{"formula": "BaTiAs2O8", "sg": "P-3", "case": "Sn substituting for As, 1 in 6", "xc": "DFT (r2SCAN)", "total spin magnetic moment of the cell [Bohr magnetons]": 1, "largest local magnetic moment (spin contribution) [Bohr magnetons]": 0.613}